First-principles data

When monoclinic AgAuSe₂ (#12) (same cell size and shape as AgAuS₂) is calculated with vdW-DF (remark: doubtful: it relaxed to a cell whose proportions differ from the given one's by over 8%), the frequency of the lowest Γ-point optical mode (negative values denote imaginary frequencies) is 49.21 cm-1.